compound & space group & case & theory & remark & result \\
\hline
hexagonal AlTi$_3$ & P6$_3$/mmc, No. 194 & randomly placed Ti atoms on Al sites, 6.2 per 100 lattice sites, or 25% of the Al sites & DFT-PBEsol & - & shortest Al–Al distance 3.99 Å; minimum interatomic distance r$_{min}$ for Al-Ti pairs 2.80 Å; shortest Ti–Ti distance 2.78 Å \\
nitrogen incorporated in place of oxygen in a low-density amorphous InGaZnO$_4$ network (mass density 5.53 g/cm³) & - & at an O site originally bonded to Ga at 1.85 Å, Zn at 1.87 Å, Zn at 1.97 Å, Fermi level at the conduction band minimum, against ½N2 and ½O2 & DFT-HSE06 & a learned potential made the glass; not checked against measurements, and a related check on crystals missed; a single hole may be bound too weakly; one site in one model & formation energy in charge state 0 4.37 eV \\
gaseous CrO2(OH)⁻ & - & triplet, anion of: hydroxodioxochromium & ωB97X-D3(BJ) & - & shortest centre–ligand Cr–O bond distance 1.611 Å; largest Cr–O separation between centre and ligand 1.888 Å; smallest angle subtended at chromium by two bonded oxygen atoms 115 deg; largest oxygen–chromium–oxygen bond angle 128 deg \\
organosilicate glass (SiCOH) with two methyl groups to three Si (modelled as Si27C18O45H54) & - & reaction Si-O + HCl → Si-Cl + H-O of one molecule with one Si-O bond, at one 1.63 Å bond picked for a low transition state, with the attacked Si bonded to 3 O and 1 C, and the leaving O to 2 Si at an angle of 140° to the bond, before the molecule comes & r2SCAN+rVV10 & the glass is a bond-switching model & net Bader charge of the silicon atom under attack 3.15 e; leaving O Bader charge -1.65 e \\
dimerized (100) face of Si$_{0.5}$Ge$_{0.5}$ (2×1 reconstruction, every dimer atom singly Cl-terminated) & - & GeH4 adsorbed, 1.22 nm² cell & r2SCAN+rVV10 & one random arrangement of the alloy & adsorption-induced dipole moment per cell, positive if its positive end points away from the surface -0.01 e Å; vibrational zero-point term in the adsorption energy 0.02 eV; entropy change on adsorption (harmonic approximation, 250 °C, 1 bar) -97 J/(mol K) \\
perovskite-phase SrTiO$_3$ with Ba occupying 3 of the Sr sites in 4 formula units & - & lowest arrangement found, (001) film at -2% biaxial strain, space group P4mm & HSE06 on r2SCAN+rVV10 geometries & not checked against measurements; for one orientation of the dopants & computed band-gap energy 3.40 eV \\
interstitial H near the interface of monoclinic HfO2(001) on amorphous SiO2 & - & 4.4 Å into the amorphous SiO2 from interface 2, bonded to 1 O at charge +1, bonded to 1 Si at charge -1 & DFT-HSE06 & one site in one model & M$_{tot}$ (spin) for charge state 0 1 μB; IAO atomic charge of H for the defect in charge state 0 0.00 e; largest atomic Hirshfeld spin population, on H, charge state 0 0.83 μB \\
adsorbed Si$_2$H$_6$ on Si-terminated tetragonal WSi$_2$(112) & - & - & RPBE//rev-vdW-DF2 & the same calculation in rev-vdW-DF2 missed its lab check & adsorption energy ΔE$_{ads}$ (exothermic negative) 0.20 eV; energy of formation from SiH$_4$(g) and H$_2$(g) 0.32 eV \\
Cl substituting for Al at the coincidence interface of Al-terminated θ-CuAl2(001) with O-terminated α-quartz SiO2(0001) & - & one solute atom per 1.08 nm², matched at 3:5 surface cells, rotated by 15°, SiO2 strained by 3.5% and -0.4% & RPBE & not checked against measurements; an idealized interface, with no sites tried inside the SiO2; the partner has distorted; the solute relaxes over 1 Å off that site & impurity segregation energy at the most favourable site with respect to a substitutional lattice site in bulk CuAl$_2$ (negative = exothermic) -2.67 eV \\
subsurface interstitial B under the Mo(110) surface & - & 1.8 B atoms/nm², most stable site up to 2.15 Å deep & rev-vdW-DF2 & - & maximum host-atom displacement 0.86 Å; host deformation energy 1.74 eV \\
Si(OH)F$_2$–CH$_3$ + HF$_2$⁻(aq) (Si–C cleavage, low-k SiCOH cluster model) & - & 3 further explicit waters, etchant at 1 mol/L, associative path & LC-ωPBE-D3(BJ)/SMD//B3LYP-D4 & this method missed its lab check & Gibbs free energy of the reactant complex relative to the separated reactants at 25 °C 23.5 kJ mol⁻¹; ΔG‡(TS1) vs. separated reactants (Si–F formation, 25 °C) 39.9 kJ mol⁻¹; Gibbs free energy of the first intermediate (adduct) relative to the separated reactants at 25 °C 22.4 kJ mol⁻¹; free energy of the second transition state (Si–F bond formation and hydrogen transfer) with respect to the isolated reactants at 25 °C 82.2 kJ mol⁻¹; relative Gibbs energy of the adduct INT2 (25 °C, separated reactants as zero) 77.5 kJ mol⁻¹; Gibbs energy ΔG of transition state 3 (involving 3 hydrogen transfers) at 25 °C referenced to the reactants at infinite separation 81.2 kJ mol⁻¹ \\
Al(CH$_3$)$_2$ClF* dissociation to Al(CH$_3$)$_2$Cl* + F* on the RhAl(110) surface exposing both Al and Rh & - & - & harmonic transition-state theory on RPBE//rev-vdW-DF2 & only an estimate, as no saddle converged & decadic logarithm of the forward rate coefficient in s⁻¹ at 200 °C 0.7; decadic logarithm of the forward rate coefficient in s⁻¹ at 300 °C 2.6; decadic logarithm of the forward rate coefficient in s⁻¹ at 400 °C 4.0; common logarithm of the rate constant of the back reaction in s⁻¹ per site, at 300 °C and unit coverages 6.4 \\
wurtzite Al0.75Sc0.25N with Mg on 2.08% of the cation sites and O on 2.08% of the anion sites & - & stress-free, one quasi-random Al35Sc12MgN47O cell & r2SCAN+rVV10 & - & crystal density 3.356 g/cc; effective polar phonon wavenumber perpendicular to c 623 cm^-1; effective frequency of polar phonons polarized along c 511 cm^-1 \\
bare (0001)-oriented β-Si$_3$N$_4$ surface & - & Si atom (bonded to 4 H) of intact adsorbed SiH4, coverage 0.67 per nm² & PBEsol ΔSCF on r2SCAN+rVV10 geometries & not checked against measurements; the surface is metastable, as it has a lower form; at best metastable, as a reacted form is lower & Si 2p3/2 binding energy shift relative to Si bonded to 4 H in gas-phase SiH$_4$ -0.50 eV \\
aqueous conversion of [CrCl(H2O)4]⁺ (square pyramidal, quintet) to [CrCl(H2O)5]⁺ (octahedral, quintet) & - & balanced by liquid water & ωB97M-V/SMD//B3LYP-D4 with no outer waters & not checked against measurements & standard free energy change ΔG° at 25 °C 1.5 kJ mol⁻¹ \\
amorphous Al$_2$O$_3$ surface with 7.2 OH nm⁻² & - & etch step *Al + *OH + HF(g) + HF(g) → *Al-F + HF(g) + H2O(g) (HF turning OH into H2O, with a second HF as the proton's relay), 1.11 nm² cell & RPBE//r2SCAN+rVV10 & not checked against measurements; one patch of a glass that a learned potential made; the surface is metastable, as it has a lower form & TS energy relative to separated reactants -0.62 eV; reverse reaction barrier with the products still adsorbed 0.37 eV; overall energy barrier, desorption included (largest energy rise from any state to any later state) 0.45 eV \\
HfO2 & Pca21 & interstitial Ar & G0W0 from r2SCAN + r2SCAN relaxation energies & the carriers may be the host's own; a lower state may be missing; an unsure finite-size correction; a charge may not be stable; the host's gap may be too narrow; the carriers probably lie mostly on the host's atoms; the guest may have taken a host atom's site; not converged with the cell's size; not checked against measurements & trap level E$_t$ − E$_v$ (4+/3+) 0.86 eV \\
wurtzite Zn0.67Mg0.33O with Se on 2.08% of the anion sites & - & stress-free, one quasi-random Zn32Mg16O47Se cell, single domain & DFT-HSE06 & not checked against measurements & elastic tensor component C$_{11}$ 204 GPa; elastic tensor component C$_{12}$ 111 GPa; elastic tensor component C$_{13}$ 97 GPa; elastic tensor component C$_{33}$ 192 GPa; elastic tensor component C$_{44}$ 47 GPa \\
gas-phase dissociation SiCpMe2⁺ → SiCpMe + CH3⁺ & - & - & ωB97M-V//ωB97X-D3(BJ) & not checked against measurements & D(0 K) 6.39 eV \\
bare TiN(100) & - & C atom (in C3H8N; bonded to 3 H and C) of the adsorbed product of the step Hf(NEtMe)4 → Hf(NEtMe)3* + NEtMe*, coverage 0.86 per nm² & r2SCAN+rVV10 & the product may have lower forms & shortest C–H bond length 1.09 Å; longest C–H bond length 1.10 Å; r(C-C) 1.53 Å; z − z(top heavy atom of the adsorbate-free surface) 3.2 Å \\
amorphous SiO$_2$ surface at a coverage of 4.1 OH per nm² & - & N atom (in C4H12N, which has no bond to the surface; bonded to 3 H and C; donating 2 H bonds to O) of reacted tBuNH2 (turned into C4H12N (with H from the slab, with no bond to the surface)), coverage 0.69 per nm² & HSE06 ΔSCF on r2SCAN+rVV10 geometries & its lab check passed, but had no case like this; one small patch, and a learned potential made the glass; the surface is metastable, as it has a lower form; other products may be lower & N 1s XPS binding energy referred to the vacuum level of the surface before adsorption and calibrated to a single measured peak 407.36 eV \\
cubic AlNi & Pm$\bar{3}$m, No. 221 & - & DFT-r2SCAN & not checked against measurements & bulk ballistic G/A along [10$\bar{1}$] (T = 300 K) 1.03 ×10¹⁵ S/m² \\
gaseous pentamethylcyclopentadiene (C5Me5H) & - & C atom (bonded to 3 H and C; C-C 1.49 Å; the lower in binding energy of 2 such; one of 2 alike), isolated molecule & RPBE ΔSCF on r2SCAN+rVV10 geometries & - & C 1s XPS binding energy on the vacuum scale with single-line experimental calibration 290.27 eV; C 1s binding energy shift relative to C bonded to 4 H in gas-phase CH$_4$ -0.57 eV \\
tetragonal P42/nmc Hf$_{0.5}$Zr$_{0.5}$O$_2$ with Sc substituting 6.25% of the cation sites and charge-compensating vacancies on 1.56% of the O sites & - & clamped to the polar phase's (111) plane at -3% biaxial strain, in its own lowest orientation, one quasi-random Hf15Zr15Sc2O63 cell & DFT-PBEsol & not checked against measurements; the tetragonal cell is distorted, and is tetragonal only on average & computed band-gap energy (counting any defect levels) 3.57 eV \\